Simulation summary

[ωB97M-V//ωB97X-D3(BJ)] the gas-phase dissociative ionization e⁻ + ZnMe(CH2Ph) → ZnMe⁺ + CH2Ph + 2 e⁻ (remark: not checked against measurements): thermodynamic energy threshold E_thr at 0 K = 9.88 eV
[ωB97M-V//ωB97X-D3(BJ)] the gas-phase dissociative ionization e⁻ + RuO4 → RuO3 + O⁺ + 2 e⁻ (remark: not checked against measurements): thermodynamic energy threshold E_thr at 0 K = 17.05 eV
[r2SCAN-D4//ωB97X-D3(BJ)] H-loss channel forming Co(O)H⁻ in DEA to gaseous Co(O)H2 (remark: not checked against measurements; the double hybrid and the other functionals disagree; a species has a lower, rearranged form; the neutral has a lower form): thermodynamic energy threshold E_thr at 0 K = -0.30 eV
[PBE0-D3(BJ)//ωB97X-D3(BJ)] the gas-phase dissociative ionization e⁻ + CHClBr2 → CClBr2⁺ + H + 2 e⁻: thermodynamic energy threshold E_thr at 0 K = 11.66 eV
[ωB97M-V//ωB97X-D3(BJ)] gas-phase dissociative ionization e⁻ + ZnH(NHtBu) → Zn(NHtBu) + H⁺ + 2 e⁻ (remark: not checked against measurements): thermodynamic energy threshold E_thr at 0 K = 16.98 eV
[CCSD(T)//ωB97X-D3(BJ)] gas-phase electron-impact dissociative ionization OsOCl3 + e⁻ → Cl⁺ + OsOCl2 + 2e⁻ (remark: not checked against measurements; some of this molecule's thresholds have a large triples correction): thermodynamic energy threshold E_thr at 0 K = 15.31 eV
[ωB97M-V//ωB97X-D3(BJ)] gas-phase dissociative ionization e⁻ + Mo(iPrCp)H → MoH + iPrCp⁺ (rearranged) + 2 e⁻ (remark: not checked against measurements; a ground state's spin is unsure): thermodynamic energy threshold E_thr at 0 K = 10.17 eV
[PBE0-D3(BJ)//ωB97X-D3(BJ)] the gas-phase dissociative electron attachment e⁻ + AlCl2(OCH2CF3) → AlCl(OCH2CF3)⁻ + Cl (remark: not checked against measurements): thermodynamic energy threshold E_thr at 0 K = 2.72 eV
[r2SCAN-D4//ωB97X-D3(BJ)] electron-impact cracking of CFI gas to CI⁺ + F + 2e⁻: thermodynamic energy threshold E_thr at 0 K = 13.68 eV
[PBE0-D3(BJ)//ωB97X-D3(BJ)] gas-phase ion-pair dissociation e⁻ + ZrCl2(OH)2 → ZrCl(OH)2⁺ + Cl⁻ + e⁻ (remark: not checked against measurements): thermodynamic energy threshold E_thr at 0 K = 8.34 eV
[B2GP-PLYP-D3(BJ)//ωB97X-D3(BJ)] reaction GeH4(g) + e⁻ → GeH3(g) + H⁻(g) (remark: not checked against measurements): thermodynamic energy threshold E_thr at 0 K = 3.01 eV
[PBE0-D3(BJ)//ωB97X-D3(BJ)] gas-phase ion-pair formation e⁻ + MoOCl(OiPr) → MoO(OiPr)⁺ + Cl⁻ + e⁻ (remark: not checked against measurements): thermodynamic energy threshold E_thr at 0 K = 8.32 eV
[CCSD(T)//ωB97X-D3(BJ)] the gas-phase dissociative electron attachment e⁻ + ScHEt2 → ScEt2 + H⁻ (remark: not checked against measurements): thermodynamic energy threshold E_thr at 0 K = 2.63 eV
[PBE0-D3(BJ)//ωB97X-D3(BJ)] electron-impact cracking of GaCl(OH2) gas to Ga(OH2)⁺ + Cl + 2e⁻ (remark: not checked against measurements): thermodynamic energy threshold E_thr at 0 K = 9.99 eV
[r2SCAN-D4//ωB97X-D3(BJ)] gas-phase dissociative ionization e⁻ + MoMe(CO)3 → Mo(CO)3⁺ + CH3 + 2 e⁻ (remark: not checked against measurements): thermodynamic energy threshold E_thr at 0 K = 9.83 eV
[PBE0-D3(BJ)//ωB97X-D3(BJ)] gas-phase dissociative ionization e⁻ + SiF3(OMe) → SiF2(OMe) + F⁺ + 2 e⁻ (remark: not checked against measurements): thermodynamic energy threshold E_thr at 0 K = 24.19 eV
[ωB97M-V//ωB97X-D3(BJ)] gas-phase dissociative ionization e⁻ + Rh(MeCp)(C2H4) → Rh(MeCp)⁺ + C2H4 + 2 e⁻ (remark: not checked against measurements): thermodynamic energy threshold E_thr at 0 K = 8.07 eV
[CCSD(T)//ωB97X-D3(BJ)] gas-phase dissociative electron attachment e⁻ + Te(SiMe3)F → TeF + SiMe3⁻ (remark: not checked against measurements): thermodynamic energy threshold E_thr at 0 K = 1.90 eV
[r2SCAN-D4//ωB97X-D3(BJ)] gas-phase dissociative ionization e⁻ + SiH(NMe2) → Si(NMe2)⁺ + H + 2 e⁻ (remark: not checked against measurements): thermodynamic energy threshold E_thr at 0 K = 9.65 eV
[B2GP-PLYP-D3(BJ)//ωB97X-D3(BJ)] gas-phase dissociative ionization e⁻ + SiF(OEt) → SiF⁺ + OEt + 2 e⁻ (remark: not checked against measurements; a structure keeps a stray imaginary mode): thermodynamic energy threshold E_thr at 0 K = 12.30 eV
[ωB97M-V//ωB97X-D3(BJ)] gas-phase ion-pair formation e⁻ + HfMe(NMe2) → HfMe⁺ + NMe2⁻ + e⁻ (remark: not checked against measurements; the spin-orbit correction may lower a closed shell slightly too much; spin-contaminated): thermodynamic energy threshold E_thr at 0 K = 9.83 eV
[r2SCAN-D4//ωB97X-D3(BJ)] gas-phase ion-pair formation e⁻ + Rh(MeCp)(C2H4)2 → Rh(MeCp)(C2H4)⁻ + C2H4⁺ + e⁻ (remark: not checked against measurements): thermodynamic energy threshold E_thr at 0 K = 10.98 eV
[r2SCAN-D4//ωB97X-D3(BJ)] gas-phase electron-impact dissociative ionization ReO2H + e⁻ → H⁺ + ReO2 + 2e⁻ (remark: not checked against measurements; a ground state's spin is unsure): thermodynamic energy threshold E_thr at 0 K = 16.89 eV
[ωB97M-V//ωB97X-D3(BJ)] gas-phase dissociative ionization e⁻ + GaMe2(NSi2H6) → GaMe2⁺ + NSi2H6 + 2 e⁻ (remark: not checked against measurements): thermodynamic energy threshold E_thr at 0 K = 10.17 eV